| formula | space group | method | cell volume per atom [Å³/atom] |
|---|---|---|---|
| triclinic GaIn3Se4Te4 | P1, #1 | DFT (r2SCAN) | 31 |